DFT results

[r2SCAN+U shifted to the HSE06 gap] cubic molybdenum trifluoride (MoF₃) (#221): n(0) = 1.54, ε_inf = 2.38, refractive index at a wavelength of 589 nm = 1.56, Abbe value = 34, optical absorption edge at 1 μm⁻¹ (direct transitions only) = 5.02 eV, computed absorption threshold measured from the band-gap energy = 0.96 eV